DFT results

Crystal  Symmetry  System  Method  Remark  Result
Ba-Ir-Ni-Cu compound BaIrNiCu  No. 160  +1.6% biaxial strain in the (0001) plane  DFT-PBEsol  -  density of states within about 0.2 eV of the Fermi level 0.792 states/eV per atom; mean Fermi velocity 2.149 10⁵ m/s; energy relative to the unstrained cell 9.626 meV/atom; mean in-plane stress, positive in tension 4.603 GPa
hafnium titanium nitride HfTi$_{3}$N$_{2}$  No. 38  -  AM05  -  density of states within about 0.2 eV of the Fermi level 0.477 states/eV per atom
zirconium titanium telluride ZrTiTe$_{4}$  No. 10  -2% uniaxial strain along [001]  DFT (LDA)  doubtful  density of states within about 0.2 eV of the Fermi level 0.382 states/eV per atom
barium magnesium silver silicide BaMg$_{2}$AgSi  No. 107  -  SOGGA  -  density of states within about 0.2 eV of the Fermi level 0.434 states/eV per atom
Pb2Zn2BiSbF2  P4mm  -  DFT (r2SCAN)  -  density of states within about 0.2 eV of the Fermi level 0.134 states/eV per atom
tantalum tungsten sulfide TaW$_{2}$S$_{4}$  No. 12  -  DFT-PBEsol  -  density of states within about 0.2 eV of the Fermi level 0.401 states/eV per atom; shear modulus (Hill average) 86.01 GPa; Young's modulus (Hill average) 215.9 GPa; Poisson's ratio (Hill average) 0.255; longitudinal speed of sound in a polycrystal 5.106 km/s; transverse speed of sound in a polycrystal 2.928 km/s
Mg-Pt-Al compound Mg$_{2}$PtAl  No. 194  -  DFT (r2SCAN)  -  density of states within about 0.2 eV of the Fermi level 0.272 states/eV per atom
calcium yttrium sulfide Ca$_{2}$YS$_{3}$  No. 164  -3% uniaxial strain along [0001]  hybrid DFT (HSE06)  -  density of states within about 0.2 eV of the Fermi level 0.210 states/eV per atom; energy relative to the unstrained cell 6.197 meV/atom; uniaxial stress, positive in tension -2.952 GPa